Calculated properties

Formula & Functional & Remark & Result \\
\hline
amorphous 88.9SiO$_{2}$-11.1La$_{2}$O$_{3}$ (mol%) & DFT (r2SCAN) & a learned potential made the glass & dielectric constant κ (static) 6.84 \\
amorphous Si68Y20Al12 oxynitride with 60% N & DFT (r2SCAN) & a learned potential made the glass & dielectric constant κ (static) 10.2 \\
a-Al$_{0.4}$Si$_{0.3}$Y$_{0.3}$O$_{0.741}$N$_{0.606}$ & DFT (r2SCAN) & a learned potential made the glass & dielectric constant κ (static) 12.2 \\
amorphous 64.1SiO$_{2}$-16.7K$_{2}$O-11.5P$_{2}$O$_{5}$-7.7MgO (mol%) & r2SCAN+rVV10 & a learned potential made the glass & density 2.361 g/cm³; modulus of elasticity in tension 43.6 GPa; mean cation coordination number 4.85; mean bond distance 2.122 Å; formation energy E$_{f}$ -2.76 eV atom⁻¹ \\
amorphous Si67La19Ti14 oxide & DFT (r2SCAN) & a learned potential made the glass & dielectric constant κ (static) 8.43 \\
amorphous 55.6ZrO$_{2}$-33.3TiO$_{2}$-11.1Bi$_{2}$O$_{3}$ (mol%) & r2SCAN+rVV10 & a learned potential made the glass & density 5.851 g/cm³; modulus of elasticity in tension 113 GPa; mean cation coordination number 6.15; mean bond distance 2.122 Å; formation energy E$_{f}$ -3.15 eV atom⁻¹ \\
amorphous 68.4SiO$_{2}$-19.7K$_{2}$O-11.8B$_{2}$O$_{3}$ (mol%) & DFT (r2SCAN) & a learned potential made the glass & dielectric constant κ (static) 5.93 \\
amorphous Sb24Te44Se32 & r2SCAN+rVV10 & a learned potential made the glass & density 5.516 g/cm³; modulus of elasticity in tension 19.8 GPa; mean coordination number (MCN) 2.44; mean bond distance 2.742 Å; formation energy E$_{f}$ -0.0304 eV atom⁻¹ \\
amorphous 33.6B$_{2}$O$_{3}$-22.7Al$_{2}$O$_{3}$-43.8SiO$_{2}$ (mol%) & r2SCAN with HSE06's shift & a learned potential made the glass & computed Tauc gap 7.06 eV; optical constant n at 633 nm 1.505 \\
a-Ge$_{19}$As$_{13}$Se$_{47.6}$S$_{20.4}$ & a learned potential & - & density 3.594 g/cm³; atom density 31.99 atoms/nm³; average CN 2.515 \\
amorphous 65ZnO-25GeO$_{2}$-10WO$_{3}$ (mol%) & DFT (r2SCAN) & a learned potential made the glass & dielectric constant κ (static) 10.9 \\
amorphous Si35B34Al31 oxynitride with 20% N & DFT (r2SCAN) & a learned potential made the glass & dielectric constant κ (static) 5.38 \\
a-Ge$_{25}$Ga$_{13}$Se$_{62}$ & r2SCAN with HSE06's shift & a learned potential made the glass; this method failed a lab check: Tauc gap, between like materials & computed Tauc gap 1.53 eV \\
a-Ge$_{50}$As$_{13}$Sn$_{6}$Se$_{31}$ & r2SCAN with HSE06's shift & a learned potential made the glass; this method failed a lab check: Tauc gap, between like materials & computed Tauc gap 0.303 eV \\
a-Si$_{0.64}$Ca$_{0.28}$Al$_{0.08}$O$_{0.458}$N$_{0.815}$ & DFT (r2SCAN) & a learned potential made the glass & dielectric constant κ (static) 10.5 \\
amorphous Ge25Se39Te36 & r2SCAN with HSE06's shift & a learned potential made the glass; this method failed a lab check: Tauc gap, between like materials & computed Tauc gap 1.06 eV \\
amorphous 46.2ZnO-30.8GeO$_{2}$-20.5WO$_{3}$-2.6Ga$_{2}$O$_{3}$ (mol%) & DFT (r2SCAN) & a learned potential made the glass & dielectric constant κ (static) 10.0 \\
a-Mg$_{0.5}$Si$_{0.5}$O$_{0.913}$N$_{0.391}$ & r2SCAN with HSE06's shift & a learned potential made the glass & computed Tauc gap 4.84 eV; optical constant n at 633 nm 1.715 \\
Co$_{78}$B$_{22}$ metallic glass & DFT (r2SCAN) & a learned potential made the glass & density 8.320 g/cm³; mean coordination number (MCN) 12.2; mean bond distance 2.394 Å; formation energy E$_{f}$ 0.0293 eV atom⁻¹ \\
a-SiO$_{1.106}$N$_{0.596}$ & r2SCAN+rVV10 & a learned potential made the glass & density 2.569 g/cm³; modulus of elasticity in tension 127 GPa; mean cation coordination number 3.99; mean bond distance 1.674 Å; formation energy E$_{f}$ -2.18 eV atom⁻¹ \\
amorphous 87.6ZnO-12.4Ga$_{2}$O$_{3}$ (mol%) & r2SCAN with HSE06's shift & a learned potential made the glass & optical constant n at 633 nm 1.995 \\
Fe$_{57}$Co$_{16}$Ni$_{16}$Nb$_{11}$ metallic glass & DFT (r2SCAN) & a learned potential made the glass & density 8.207 g/cm³; mean coordination number (MCN) 12.7; mean bond distance 2.604 Å; formation energy E$_{f}$ 0.0768 eV atom⁻¹ \\
amorphous As26Sb24Ge20Te30 & r2SCAN+rVV10 & a learned potential made the glass & density 5.548 g/cm³; modulus of elasticity in tension 28.5 GPa; mean coordination number (MCN) 2.95; mean bond distance 2.672 Å; formation energy E$_{f}$ 0.0742 eV atom⁻¹ \\
amorphous Ge36Se37S27 & r2SCAN with HSE06's shift & a learned potential made the glass; this method failed a lab check: Tauc gap, between like materials & computed Tauc gap 1.82 eV \\
amorphous As31Ge19Se50 & hybrid DFT (HSE06) & a learned potential made the glass & computed E$_{g}$ (without band tails) 2.13 eV \\
amorphous 74.2ZrO$_{2}$-14.5Nb$_{2}$O$_{5}$-11.3Ta$_{2}$O$_{5}$ (mol%) & DFT (r2SCAN) & a learned potential made the glass & dielectric constant κ (static) 22.9 \\
a-Si$_{21}$Ge$_{12}$Te$_{38}$Se$_{29}$ & r2SCAN with HSE06's shift & a learned potential made the glass & optical constant n at 1550 nm 2.825 \\
a-Ge$_{21}$Sb$_{13}$Te$_{66}$ & r2SCAN with HSE06's shift & a learned potential made the glass & optical constant n at 1550 nm 4.676 \\
a-B$_{45}$N$_{45}$C$_{10}$ (1.925 g/cm3) & r2SCAN with HSE06's shift & a learned potential made the glass; this method failed a lab check: refractive index & optical constant n at 633 nm 1.906 \\
amorphous B44Si39Ca17 oxide & r2SCAN with HSE06's shift & a learned potential made the glass & computed Tauc gap 7.16 eV; optical constant n at 633 nm 1.542 \\
a-Hf$_{0.65}$Si$_{0.35}$O$_{0.8}$N$_{0.8}$ & r2SCAN+rVV10 & a learned potential made the glass & density 7.743 g/cm³; modulus of elasticity in tension 152 GPa; mean cation coordination number 5.26; mean bond distance 2.027 Å; formation energy E$_{f}$ -2.42 eV atom⁻¹ \\
Co$_{68}$B$_{22}$Mo$_{10}$ metallic glass & DFT (r2SCAN) & a learned potential made the glass & density 8.552 g/cm³; mean coordination number (MCN) 12.1; mean bond distance 2.429 Å; formation energy E$_{f}$ 0.0486 eV atom⁻¹ \\